{"compound": "a Ga dangling bond (backed by three N) with Si in place of the Ga near the interface of SiO2 on the polar faces of Al0.25Ga0.75N", "system": "0.6 Å into the Al0.25Ga0.75N from interface 1, the metal face, (0001), of Al0.25Ga0.75N against SiO2", "method": "HSE", "remark": "one site in one model; its depth differs with its charge", "M_tot (spin) for charge state +2 [Bohr magnetons]": 0.00, "shortest bond length of the Si atom, to N, charge state +2 [Å]": 1.716, "IAO charge on the silicon atom (q = +2) [e]": 1.49}
{"compound": "gaseous PtO(OH)2", "system": "name: dihydroxooxoplatinum", "method": "ωB97X-D3(BJ)", "shortest center-to-ligand Pt-O distance [Å]": 1.714, "center-to-ligand d_max(Pt–O) [Å]": 1.862, "smallest O–Pt–O bond angle [°]": 117, "maximum O–Pt–O valence angle [°]": 126}
{"compound": "Sc-doped rocksalt GaN with 50% of the cation sites substituted", "system": "zero pressure, one Ga24Sc24N48 SQS", "method": "HSE06 on r2SCAN+rVV10 geometries", "remark": "not checked against measurements", "valence-band maximum relative to that of the wurtzite phase, aligned at the anions [eV]": 0.67, "E_CBM − E_CBM(wurtzite), aligned at the anions [eV]": -0.67}
{"compound": "amorphous Si3N4 with 4.3 NH2 and 4.3 NH per nm²", "system": "reaction C5H9O2* + H* → C4H10 + CO2* at a full inhibitor layer of pivalic acid (bound by tBuCOOH + NH2* → C5H9O2* + NH3; 3.4 per nm²), 1.16 nm² cell", "method": "r2SCAN+rVV10", "remark": "an unconfirmed saddle; one patch of a glass that a learned potential made; the saddle may be that of another motion; the slab has a lower form", "Bader charge of the reacting N atom at the transition state [e]": -1.46, "Bader charge of the reacting H atom at the transition state [e]": 0.42}